Computed values

When an ordered monolayer of the silanetriol C10H7F17O3Si (O-H* + R-Si(OH)3 → O-Si(OH)2R* + H2O, R = 1H,1H,2H,2H-perfluorodecyl) on α-Al$_{2}$O$_{3}$(0001) hydroxylated to 15.3 bridge-bonded OH per nm² (molecules packed at 2.56 per nm², 1 to a cell) is calculated with BEEF-vdW on rev-vdW-DF2 geometries (remark: this kind of calculation missed its lab check; such changes were mostly too negative; the silanes aren't cross-linked), the Φ$_{coated}$ − Φ$_{uncoated}$ (step in E$_{vac}$ at zero band bending) is 0.50 eV.

When an ordered monolayer of the carboxylic acid C11H5F17O2 (R-COOH → RCOO* + ½ H2, R = 1H,1H,2H,2H-perfluorodecyl) on pristine Ru(0001) (molecules packed at 3.17 per nm², 2 to a cell) is calculated with BEEF-vdW on rev-vdW-DF2 geometries (remark: this kind of calculation missed its lab check; such changes were mostly too negative), the work function difference (coated minus uncoated) is 0.10 eV.